* clean m-HfO2(001), C atom (in C4F4; bonded to F and 2 C) of reacted hexafluorobutadiene (split into C4F4 (on Hf and O) and 2 × F (on Hf)), adsorbed at an areal density of 0.95/nm²: r2SCAN ΔSCF on r2SCAN+rVV10 geometries (remark: not checked against measurements; the surface is metastable, as it has a lower form; other products may be lower) initial-state part of the C 1s shift (relative to C bonded to 2 C and F in gaseous C4F6) 0.67 eV
* bare (110) surface of rutile SnO2, C atom (in C5H7O2; bonded to O and 2 C; one of 2 alike) of reacted acetylacetone (enol) (split into C5H7O2 (on Sn) and H (on O)), adsorbed at an areal density of 0.78/nm²: r2SCAN ΔSCF on r2SCAN+rVV10 geometries (remark: not checked against measurements; other products may be lower) initial-state part of the C 1s shift (relative to C bonded to O and 2 C in gaseous Hacac, C-O 1.25 Å, C-C 1.43 to 1.50 Å) 1.59 eV
* bare Cu(111) surface, C atom (bonded to 3 H and C; one of 6 alike) of intact adsorbed SiH2(NHtBu)2, adsorbed at an areal density of 0.67/nm²: r2SCAN ΔSCF on r2SCAN+rVV10 geometries (remark: not checked against measurements) initial-state part of the C 1s shift (relative to C bonded to 3 H and C in gaseous SiH2(NHtBu)2, after adding the adsorbate-free surface's work function) 1.24 eV
* bare TiN(100), C atom (bonded to 3 H and N; one of 8 alike) of intact adsorbed Hf(NMe2)4, coverage 0.86 per nm²: r2SCAN ΔSCF on r2SCAN+rVV10 geometries (remark: not checked against measurements) initial-state part of the C 1s shift (relative to C bonded to 3 H and N in gaseous Hf(NMe2)4, a mean over 8 such atoms, after adding the adsorbate-free surface's work function) 0.41 eV
* bare Co(0001) surface, C atom (bonded to 2 H and 2 C; one of 2 alike) of intact adsorbed tricarbonyl(1,3-cyclohexadiene)ruthenium, adsorbed at an areal density of 1.19/nm²: r2SCAN ΔSCF on r2SCAN+rVV10 geometries (remark: not checked against measurements) initial-state part of the C 1s shift (relative to C bonded to 2 H and 2 C in gaseous Ru(chd)(CO)3, after adding the adsorbate-free surface's work function) 0.74 eV